Al₅Ni₂Nb (space group I4/mmm), (100) face, 9.8 Å thick film | HSE06 (remark: doubtful: it includes the strain energy of another functional's geometry) | surface formation energy: 1.83 J/m²
Mg4La5Al (space group P4/mmm) | r2SCAN+SOC | density of states within about 0.2 eV of the Fermi energy: 0.996 states/eV per atom
YLaBa₂Se₄ (space group P2/m), Y_Ba× center (site 2 of 2), periodic cell with 32 atoms | r²SCAN | density of states within about 0.4 eV of the Fermi energy: 0.431 states/eV per atom
AlFeCo₂ (space group Fm3̄m), Cu_Al center, 1 of 8 replaced | PBEsol | density of states within about 0.4 eV of the Fermi energy: 0.470 states/eV per atom | spin polarization near the Fermi level: -1.07 % | total spin moment per cell: 38.17 Bohr magnetons | largest local spin magnetic moment μ_spin: 2.709 Bohr magnetons
Ni₃CaSb₂ (space group C2/m) | r²SCAN | a-axis length: 15.92 Å | unit-cell parameter b: 4.209 Å | unit-cell edge length c: 7.439 Å | density ρ: 6.827 g/cm3 | average nearest-neighbor distance ⟨d_NN⟩: 2.562 Å | lattice angle β of the conventional cell: 116.2 deg
Al₄Fe₈U (space group C2/m), Al_Fe× center (site 1 of 2), periodic cell with 26 atoms | LDA (remark: doubtful) | density of states within about 0.4 eV of the Fermi energy: 1.209 states/eV per atom | spin polarization near the Fermi level: -16.03 % | total spin moment per cell: 16.66 Bohr magnetons | largest local spin magnetic moment μ_spin: 1.657 Bohr magnetons
ordered In₀.₆Al₀.₄N (space group R3̄m), V_In× center (site 2 of 2), periodic cell with 40 atoms | r2SCAN+D3(BJ)-ATM | total spin moment per cell: 3 Bohr magnetons | largest local spin magnetic moment μ_spin: 0.203 Bohr magnetons
Zn₂Au₂La (space group I4/mmm) | WC | density of states within about 0.2 eV of the Fermi energy: 0.587 states/eV per atom
rock salt silver fluoride, (001) face, 12.2 Å thick film | rev-vdW-DF2 | density of states within about 0.2 eV of the Fermi energy: 0.441 states/eV per atom
BaMgIn3 (space group I-4m2), (100) surface, 4.8 Å film | mTASK | density of states within about 0.2 eV of the Fermi energy: 0.290 states/eV per atom
ordered W₀.₂₅Mo₀.₇₅STe (space group P6̄m2), Bi_S center (next to 3 Mo), 1 of 16 replaced | LDA (remark: doubtful: it includes the strain energy of another functional's geometry) | ΔE_sub: 2.07 eV
ordered In₀.₈Al₀.₂P₀.₈As₀.₂ (space group Imm2), Cd_In center (site 3 of 4), 1 of 12 replaced | HSE06 (remark: doubtful: it includes the strain energy of another functional's geometry) | ΔE_sub: 1.43 eV